First-principles data

Compound & Space group & Method & Cell volume per atom [Å³/atom] \\
\hline
ordered InSb0.75P0.25 & Pmm2 & r2SCAN+rVV10 & 32.1 \\